At the rev-vdW-DF2 level, the reaction Ru(cymene)(tmm)(g) + 2 CH3OH(g) → Ru(s) + 7 C2H4(g) + 2 CO(g) (cymene: p-cymene, tmm: trimethylenemethane) (remark: this method missed its lab check, putting depositions too far uphill) shows a reaction energy (electronic) of 5.27 eV, a reaction Gibbs energy at 200 °C with all gaseous species at partial pressures of 1 bar of -0.03 eV, a reaction Gibbs energy at 300 °C with all gaseous species at partial pressures of 1 bar of -1.01 eV and a reaction Gibbs energy at 400 °C with all gaseous species at partial pressures of 1 bar of -1.97 eV. At the RPBE//rev-vdW-DF2 level, the reaction Mo(CH2CHCH2)Cp(CO)2(g) + 6 O3(g) → Mo(s) + 10 CO2(g) + 5 H2(g) (remark: this method missed its lab check, putting depositions too far uphill) shows a reaction energy (electronic) of -44.90 eV, a reaction Gibbs energy at 200 °C with all gaseous species at partial pressures of 1 bar of -50.17 eV, a reaction Gibbs energy at 300 °C with all gaseous species at partial pressures of 1 bar of -51.15 eV and a reaction Gibbs energy at 400 °C with all gaseous species at partial pressures of 1 bar of -52.13 eV.